melt-quenched amorphous InGaZnO4 (quench rate 3 K/ps), O atom (bonded to 3 Ga; 2.52 Å from the defect) at an O vacancy holding one H (charge +1; as H on metal; the missing O was bonded to 2 Ga and 1 Zn; nearest metals Ga at 1.8 Å, Ga at 2.0 Å, Zn at 2.7 Å, Zn at 2.9 Å and Zn at 3.2 Å)
functional: HSE06 on r2SCAN geometries
remark: such values missed their lab check; a learned potential made the glass
quadrupole coupling C_Q of ¹⁷O: 5.18 MHz